formula & space group & system & method & remark & result \\
\hline
Pb3CdTe4 & Cmmm & Ag substituting for Pb (site 2 of 2), 1 in 12 & PBEsol & - & calculated E_LUMO − E_HOMO 0.000 eV \\
Ti4CuAl5 & P3m1 & neutral Ti vacancy (site 4 of 4), 40-atom cell & r2SCAN & - & DOS within ~0.4 eV of E_F 0.679 states/eV per atom \\
Y3CoTe & P21/m, No. 11 & - & vdW-DF2 & doubtful: it includes the strain energy of another functional's geometry & ΔE_f -0.6 eV atom⁻¹ \\
MgCdZnSe3 & P63mc, No. 186 & (10-10) face, 10.8 Å thick & r2SCAN & - & VBM depth below vacuum 5.9 eV \\
CaLaPdAu & F-43m, No. 216 & - & PBEsol & - & frequency of the lowest Γ-point optical mode (negative values denote imaginary frequencies) 46.54 cm⁻¹ \\
ZrV2Ga4 & I4/mmm & Ta substituting for Zr, 1 in 4 & r2SCAN+SOC & doubtful: it includes the strain energy of another functional's geometry & substitution energy E_sub 1.6 eV \\
TaW3 & Immm, No. 71 & (010) face, 4.5 Å thick & HSE06 & - & calculated VBM–CBM gap 0.0 eV \\
Hf2TiMoN2 & Amm2, No. 38 & - & rev-vdW-DF2 & - & DOS within ~0.4 eV of E_F 0.554 states/eV per atom \\
HgPtCl6 & C2/m, No. 12 & sheet, layer count 2 & HSE06+D3 & - & electron affinity (EA) 5.1 eV \\
Y3PSe2 & - & (10-10) film, ~14 Å slab cut parallel to {211} of the cubic parent structure, with La occupying the outermost Y sites & HSE06 & - & work function 2.7 eV \\
Cd7S4Se2Te & R3m & neutral Se vacancy (site 2 of 2), 42-atom cell, from the pure elements & SOGGA & doubtful: it includes the strain energy of another functional's geometry & formation energy E_f 3.0 eV \\
K4AuCuAsP & Cm, No. 8 & - & r2SCAN & - & calculated density 3.929 g/cm3; mean nearest-neighbour (NN) spacing 2.820 Å; unit-cell parameter a 7.547 Å; unit-cell edge length b 9.895 Å; cell length c 5.918 Å; cell angle beta (conventional cell) 91.28 degrees \\
Pt4Pd5Ge4 & I4/m, No. 87 & (101) face, 11.1 Å thick & HSE06 & - & DOS within ~0.2 eV of E_F 0.294 states/eV per atom \\
Zr6SnBi2 & P31m, No. 157 & neutral point defect Va_Zr (4-fold site), 27 atoms per supercell, pure elements as reference & HSE06 & doubtful: it includes the strain energy of another functional's geometry & formation energy E_f 1.1 eV \\
MgFePO5 & P1, No. 1 & - & LDA & - & largest atomic spin magnetic moment 3.918 μB \\
TaW & Fd-3m, No. 227 & - & r2SCAN+SOC & - & calculated VBM–CBM gap 0.0 eV \\